DFT results

At the r²SCAN+rVV10 level, a gain peak (mostly the Si-O stretch of O bonded to Al and Si) in the infrared difference spectrum (after less before, reacting groups only, field normal to the surface, 20 cm-1 line width) of the step O-SiMe3* + AlCl3 → O-AlCl2* + SiMe3Cl (earlier: SiMe3(NMe2) binds at O-H and loses NMe2 as HNMe2) on α-cristobalite SiO₂(101) surface with 4.9 single silanol groups per nm² (in-plane cell area of 1.6 nm²) (remark: not checked against measurements; the product may have lower forms) shows an IR intensity gained per cell (single-line equivalent at equal height) of 220 km/mol.